Computed values

| crystal | symmetry | case | theory | remark | result |
|---|---|---|---|---|---|
| α-quartz SiO2 | P3221, No. 154 | Cu_{i}, charge +2, spin 1/2, about C1 symmetry, nucleus: O with 2 Si at 1.65 to 1.67 Å and 1 Cu at 2.23 Å, 2.23 Å from the atom with the most spin | r2SCAN on HSE06 geometries | the sign means little, as η is near 1 | CQ(¹⁷O) 4.64 MHz |
| alpha-Al2O3 | R-3c | interstitial C, charge +3, spin 1/2, about C1 symmetry, nucleus: O with 4 Al at 1.86 to 1.98 Å, 2.44 Å from the atom with the most spin | r2SCAN on HSE06 geometries | a lower, rearranged state exists | CQ(¹⁷O) 2.55 MHz; spin-up minus spin-down electron count in the atom's Voronoi cell 0.039 electrons |